monoclinic HfO2 [P21/c], In on Hf's site next to Ta on Hf's site, in its lowest form at each charge
functional: HSE06 hybrid DFT
remark: the supercell may bias an open shell's anisotropy; not checked against measurements
Fermi level above E$_{V}$ at which the stable charge state changes between +1 and 0, for a hydrostatic volume change of -1.5%: 0.352 eV
Fermi level above E$_{V}$ at which the stable charge state changes between +1 and 0, for a hydrostatic volume change of +1.5%: 0.391 eV
thermodynamic transition level ε(+1/0) relative to the valence band maximum under -2% biaxial strain in the (001) plane: 0.417 eV
thermodynamic transition level ε(+1/0) relative to the valence band maximum under +2% biaxial strain in the (001) plane: 0.371 eV
(+1/0) charge transition level above the VBM at -1% strain under uniaxial stress along [100]: 0.376 eV
(+1/0) charge transition level above the VBM at +1% strain under uniaxial stress along [100]: 0.358 eV